| compound | space group | system | functional | remark | result |
|---|---|---|---|---|---|
| CdHg₂ZnS₄ (cadmium mercury zinc sulfide) | Amm2, #38 | - | MACE-MPA-0 (machine-learned potential) | - | Debye temperature derived from elastic moduli 200.0 K |
| YSeI | Pmmn, #59 | -3% (001) biaxial strain | HSE06+D3 | - | lattice parameter a 4.099 Å; b 5.444 Å; unit-cell parameter c 9.574 Å; density 4.583 g/cm³; average nearest-neighbor distance 2.844 Å; shortest bond length from I to its first coordination sphere 3.011 Å |
| BeZn₃Se₄ (beryllium zinc selenide) | R3m, #160 | - | PBEsol | - | ΔHf -0.7 eV/atom |
| Ba₂Sb₂O₅ | P2₁/c, #14 | - | LMBJ | - | electron effective mass 0.69 m₀ |
| ZnHgSeS | Cc, #9 | under uniaxial strain of +2.4% in the [010] direction | r2SCAN | - | energy difference ΔE with respect to the unstrained lattice 2.649 meV/atom; longitudinal stress in uniaxial tension (+) or compression (−) 1.470 GPa |
| Ge₂P₂Te₅ | P-3m1, #164 | - | LDA | - | G_Hill 33.63 GPa; Young's modulus (Voigt–Reuss–Hill average) 81.68 GPa; single-crystal elastic constant C11 116.8 GPa; single-crystal elastic constant C12 23.60 GPa; single-crystal elastic constant C13 31.40 GPa; single-crystal elastic constant C33 51.12 GPa |
| Ti-Ag compound Ti₃Ag₄ | I4/mmm, #139 | - | PBEsol | - | average DOS within approximately ±0.2 eV of the Fermi level 0.554 states/eV per atom; spin polarisation near the Fermi level 6.46 %; G_Hill 52.13 GPa; Young's modulus (Voigt–Reuss–Hill average) 138.4 GPa; single-crystal elastic constant C11 159.9 GPa; single-crystal elastic constant C12 131.2 GPa |
| Ru-Ag-Cu compound Ru₂AgCu₅ | P4/mmm, #123 | - | PET-OMat-S (machine-learned potential) | doubtful: the cell is unstable against strain in DFT | single-crystal elastic constant C11 293.9 GPa; single-crystal elastic constant C12 26.62 GPa; single-crystal elastic constant C13 136.1 GPa; single-crystal elastic constant C33 277.1 GPa; single-crystal elastic constant C44 81.93 GPa |